{"compound": "amorphous SiO2 with 4.1 F per nm²", "system": "surface O atom (bonded to 2 Si, and to Hf of the adsorbate; 0.5 Å below the adsorbate-free surface's top heavy atom) beside intact adsorbed Hf(NEt2)4, coverage 0.69 per nm²", "method": "r2SCAN ΔSCF on r2SCAN+rVV10 geometries", "remark": "its lab check passed, but had no case like this; one small patch, and a learned potential made the glass; the surface is metastable, as it has a lower form", "BE(O 1s) relative to E_vac of the surface prior to adsorption (single-line experimental calibration) [eV]": 537.99, "O 1s core-level shift with respect to the substrate line [eV]": -0.81, "ΔBE_initial(O 1s) vs. substrate peak [eV]": -0.25, "final-state contribution to the O 1s core-level shift relative to the substrate peak [eV]": -0.56}